According to LDA, the W2Co2BAs (100) surface in Pmn21, no. 31 (6.8 Å thick) (remark: doubtful: it includes the strain energy of another functional's geometry) has a surface energy per unit area of 2.97 J/m2.

At the r²SCAN+SOC level, the MoRu (11-20) surface in P-6m2, no. 187 (8.2 Å thick) (remark: doubtful: it includes the strain energy of another functional's geometry) shows a surface energy per unit area of 2.72 J/m2.

At the r²SCAN level, the (001) surface of CaMoO4 in I41/a (13.8 Å film) shows a surface energy per unit area of 0.56 J/m2.

At the LDA level, the rocksalt zirconium mononitride (001) surface (11.4 Å thick) (remark: doubtful: it includes the strain energy of another functional's geometry) shows a surface energy per unit area of 1.86 J/m2.

According to GGA-PBEsol, the (010) surface of BaAg2TiSe4 in I222 (11.2 Å film) has a surface energy per unit area of 0.20 J/m2.

According to GGA-PBE, the MgCd4STe4 (010) surface in Cm, no. 8 (9.1 Å thick) has a surface energy per unit area of 0.22 J/m2.

According to r²SCAN, the In2GaAs3 (010) surface in Cc, no. 9 (12.6 Å thick) (remark: doubtful: it includes the strain energy of another functional's geometry) has a surface energy per unit area of 0.61 J/m2.

According to LDA, the GaAlNP (11-20) surface in P3m1, no. 156 (7.0 Å thick) (remark: doubtful: it includes the strain energy of another functional's geometry) has a surface energy per unit area of 0.54 J/m2.

According to optB86b-vdW, the rocksalt cadmium(II) oxide (001) surface (9.4 Å thick) (remark: doubtful: it includes the strain energy of another functional's geometry) has a surface energy per unit area of 0.82 J/m2. When CdO (Fm-3m) is measured, the mean surface energy is 0.5 J/m² (rough surface enthalpy from heat of dissolution of powder, heat of solution calorimetry).

According to GGA-PBEsol, the (110) surface of Ti3Nb2N5 in I4/mmm (6.4 Å film) has a surface energy per unit area of 1.51 J/m2.

At the PET-OMAD-S (machine-learned potential) level, the PdNiGe2 (100) surface in Pmn21, no. 31 (5.3 Å thick) shows a surface energy per unit area of 1.36 J/m2.

At the rev-vdW-DF2 level, the AlInO3 (10-10) surface in P63/mmc, no. 194 (5.7 Å thick) (remark: doubtful: it includes the strain energy of another functional's geometry) shows a surface energy per unit area of 1.04 J/m2.

According to PW91, the tetragonal zircon BVO (110) surface in I41/amd, no. 141 (5.2 Å thick) (remark: doubtful: it includes the strain energy of another functional's geometry) has a surface energy per unit area of 0.47 J/m2.

According to r²SCAN+rVV10, the (001) surface plane of neighborite (sodium magnesium fluoride) (8.0 Å thick) has a surface energy per unit area of 0.89 J/m2.

At the r²SCAN+D3(BJ) level, the rhombohedral antimony (0001) surface (18.4 Å thick) shows a surface energy per unit area of 0.32 J/m2.

At the SCAN level, the InGaPAs (11-20) surface in R3m, no. 160 (4.1 Å thick) (remark: doubtful: it includes the strain energy of another functional's geometry) shows a surface energy per unit area of 0.52 J/m2.